Q: What does GGA-PBEsol give for PbNi₃ (Pm-3m)?
A: The reflectivity R(λ = 589 nm) is 65.02 %, the optical constant n at 589 nm is 1.960, the 589 nm extinction coefficient is 3.695, the optical constant n at 193 nm is 1.345 and the 193 nm extinction coefficient is 1.954.

Q: What does r²SCAN give for Ru₃Ti₅ (P4/mmm)?
A: The lattice parameter a is 3.071 Å, the unit-cell parameter c is 12.67 Å, the density is 7.536 g/cm^3 and the mean nearest-neighbour distance is 2.643 Å.

Q: What does SevenNet-l3i5 (machine-learned potential) give for Pd₂FeTi (I4/mmm)?
A: The Hill-averaged shear modulus GH is 46.48 GPa, the Hill-averaged Young's modulus is 129.7 GPa, the elastic modulus C11 is 254.7 GPa, the elastic modulus C12 is 213.4 GPa, the elastic modulus C13 is 155.5 GPa and the elastic modulus C33 is 293.4 GPa.

Q: What does HSE06 give for VCu (P4/mmm) (remark: doubtful: it includes the strain energy of another functional's geometry)?
A: The heat of formation is 0.20 eV per atom.

Task: estimate the MGGAC result for CuCoRu₂W₄ (Amm2) (uniaxial strain ∥ [001]: +2%).
Answer: average DOS within approximately ±0.2 eV of the Fermi level 0.624 states/eV per atom

Q: What does r2SCAN+D3(BJ) give for AlRbS₂ (Immm)?
A: The optical absorption threshold at 10 per micron is 5.003 eV, the reflectivity R(λ = 589 nm) is 10.38 %, the optical constant n at 589 nm is 1.951, the 589 nm extinction coefficient is 0.000, the optical constant n at 193 nm is 2.569 and the 193 nm extinction coefficient is 1.282.

Q: What does rVV10 give for MoCuO₄ (C2/c)?
A: The K0 is 65 GPa.
Experiment gives MoCuO4 (γ, P-1) a bulk modulus of 68 GPa (powder, third-order Birch-Murnaghan fit, B0' = 3.1, high-pressure XRD).

Task: estimate the GLLB-SC result for CsCl-type SrSe (Pm-3m).
Answer: electron effective mass 0.42 m0